Calculated properties

We ran r²SCAN+rVV10 on S on the Br site (S_{Br}) in HPbSeBr (C2/m) (1 in every 6 substituted) and found that its unit-cell edge length a is 11.38 angstrom, its length of lattice vector b is 4.237 angstrom, its unit-cell parameter c is 9.368 angstrom, its ⟨dNN⟩ (dopant site, 3-fold coordination) is 2.834 angstrom and its ΔV_atom/V_atom is -1.100 %.
When a 2D form of PbMn₂Br₆ (C2/m) (1 monolayer) is calculated with optB86b-vdW+U, the maximum site-projected spin moment is 4.606 μ_B.
When a neutral Nb vacancy defect (Vac_{Nb}) in Nb₄InTe₄Se₄ (F4̄3m) (periodic cell with 52 atoms) is calculated with WC (remark: doubtful: the cells may differ in a second way, such as a distortion that only some of them made, so their differences needn't come from the stated change), the DOS within ~0.4 eV of EF is 0.530 states/eV per atom.
We ran HSE on Lu₂GeSiO₇ (Cm) and found that its theoretical largest energy gap near the Fermi level is 6.133 eV and its theoretical energy gap between occupied and unoccupied states is 6.133 eV.
We ran r²SCAN+D3(BJ) on a neutral O interstitial defect (Oᵢ) in Ba₃Sr₂Ca (Cmmm) (24-atom host supercell, chemical potentials taken from the elemental phases) (remark: doubtful: it includes the strain energy of another functional's geometry) and found that its formation energy is -5.5 eV.
We ran HSE on Cl on the O site (Cl_{O}) (4-fold site) in Na₄MoN₂O₂ (P1̄) (1 in every 8 substituted) and found that its substitution energy E_sub is 2.4 eV.
When Ru on the Ir site (Ru_{Ir}) in La₂MnIr₃ (R3̄m) (1 in every 12 substituted) is calculated with r²SCAN+rVV10, the DOS within ~0.4 eV of EF is 0.660 states/eV per atom, the spin polarization near EF is -6.71 %, the net spin magnetisation per cell is 14.09 μ_B and the maximum site-projected spin moment is 3.710 μ_B.
When a GdCd₂(112̄0) slab (P6/mmm) (9.8 Å slab) is calculated with r²SCAN, the workfunction is 3.9 eV.
We ran GGA-PBEsol on Ca₃Au₄Ge₂ (C2/m) and found that its volume per atom is 21 A^3/atom.
When Li substituting for Ge in MnCo2Ge (Fm-3m) (1 in 8) is calculated with r²SCAN, the unit-cell edge length a is 5.667 angstrom, the ⟨dNN⟩ (dopant site, 8-fold coordination) is 2.475 angstrom and the ΔV_atom/V_atom is -0.955 %.
We ran r²SCAN on a neutral Sc vacancy defect (Vac_{Sc}) in Ba₃Sc₂WO₉ (P3̄m1) (periodic cell with 30 atoms) and found that its avg. 1NN radial relaxation around the defect (+ outward, − inward) is 0.146 angstrom and its max. displacement of host atoms is 0.356 angstrom.
When GdBi (Fm-3m) is calculated with MS-B86bl (remark: doubtful), the spin polarization near EF is 22.55 %.